When YCu2O4 (space group I41/a) is calculated with PBEsol, the formation energy per atom is -1.77 eV per atom.

We ran PET-OMat-S (machine-learned potential) on Rb₂CdPbTe₄ (space group P4₂/mcm, no. 132) and found that its formation energy per atom is -0.54 eV per atom.

When AlB₄N₅ (space group I4̄m2, no. 119) is calculated with r²SCAN, the formation energy per atom is -1.22 eV per atom.

When Sr₂RhCdN (space group P4/mmm, no. 123) is calculated with HSE06 (remark: doubtful: it includes the strain energy of another functional's geometry), the formation energy per atom is -0.46 eV per atom.

When V₄Co₅Sb₅ (space group I4̄, no. 82) is calculated with PBEsol, the formation energy per atom is -0.31 eV per atom.

We ran PBEsol on Li₂HgSiSSe₃ (space group Cm, no. 8) and found that its formation energy per atom is -0.75 eV per atom.

We ran MACE-MPA-0 (machine-learned potential) on Cs₄IrS₄ (space group C2/m, no. 12) (remark: not the ground state) and found that its formation energy per atom is -0.78 eV per atom.

When Zn2AsN3 (space group Cmc21) is calculated with PBEsol, the formation energy per atom is -0.04 eV per atom.

When SrPbCuO2F2 (space group Cmcm) is calculated with r²SCAN-L (remark: doubtful: it includes the strain energy of another functional's geometry), the formation energy per atom is -2.19 eV per atom.

When TaTi₂S₄Se₂ (space group P3m1, no. 156) is calculated with rev-vdW-DF2, the formation energy per atom is -1.14 eV per atom.

We ran r²SCAN on TaCo3Si5 (space group I-4m2) and found that its formation energy per atom is -0.40 eV per atom.

When hafnium germanate (space group I4₁/a, no. 88) is calculated with r²SCAN, the formation energy per atom is -2.90 eV per atom.

When VW2Se6 (space group P-31m) is calculated with r²SCAN (remark: doubtful: it includes the strain energy of another functional's geometry), the formation energy per atom is -0.49 eV per atom.

We ran vdW-DF on Pt6Zn3Al2Ga (space group Cmmm) (remark: doubtful: it includes the strain energy of another functional's geometry) and found that its formation energy per atom is -0.67 eV per atom.

We ran BEEF-vdW on WPt₃ (space group P4/mmm, no. 123) and found that its formation energy per atom is -0.21 eV per atom.

When Ti₃Se₄Te₂ (space group C2/m, no. 12) is calculated with LDA (remark: doubtful: it includes the strain energy of another functional's geometry), the formation energy per atom is -1.03 eV per atom.

When CaY3Zn8 (space group R3m) is calculated with PBEsol, the formation energy per atom is -0.34 eV per atom.

When ZrSi₅C₃Ge₃ (space group P3m1, no. 156) is calculated with r²SCAN, the formation energy per atom is 0.19 eV per atom.

When In₄SbAs₃Sn₄S₄ (space group R3m, no. 160) is calculated with LDA (remark: doubtful: it includes the strain energy of another functional's geometry), the formation energy per atom is -0.27 eV per atom.

We ran r²SCAN on GaAlNBi (space group P3m1, no. 156) and found that its formation energy per atom is -0.10 eV per atom.

When Cu₂ZnSnS₂Se₂ (space group Fmm2, no. 42) is calculated with HSE06, the formation energy per atom is -0.55 eV per atom.

When Rb₂CaCl₂Br₂ (space group I4/mmm, no. 139) is calculated with SevenNet-l3i5 (machine-learned potential), the formation energy per atom is -2.12 eV per atom.

When Mn₂C (space group P6₃/mmc, no. 194) is calculated with PET-OMat-S (machine-learned potential), the formation energy per atom is -0.08 eV per atom.

We ran r²SCAN+SOC on WAsS₅ (space group C2/c, no. 15) (remark: doubtful: it includes the strain energy of another functional's geometry) and found that its formation energy per atom is -0.17 eV per atom.

When Mn₂RuGaN (space group P4/mmm, no. 123) is calculated with rMS-RPBEl, the formation energy per atom is -0.13 eV per atom.

We ran SevenNet-0 (machine-learned potential) on Ca₂LaNbO₆ (space group C2/m, no. 12) and found that its formation energy per atom is -3.01 eV per atom.

When Ge6H22N2O6P2 (space group P21/c) is calculated with optB86b-vdW (remark: doubtful: it includes the strain energy of another functional's geometry), the formation energy per atom is -0.49 eV per atom.

We ran LDA on W₅Te₈ (space group C2/m, no. 12) (remark: doubtful: it includes the strain energy of another functional's geometry) and found that its formation energy per atom is 0.09 eV per atom.

When SrAlB₂O₆ (space group R3̄, no. 148) is calculated with PBEsol, the formation energy per atom is -2.62 eV per atom.

We ran r²SCAN on BeCd₃S₂Te₂ (space group R3m, no. 160) and found that its formation energy per atom is -0.65 eV per atom.

When Eu₂H₃I (space group P3̄m1, no. 164) is calculated with SevenNet-l3i5 (machine-learned potential), the formation energy per atom is -0.88 eV per atom.

When Al₃PAs₂ (space group I4̄m2, no. 119) is calculated with HSE06, the formation energy per atom is -0.66 eV per atom.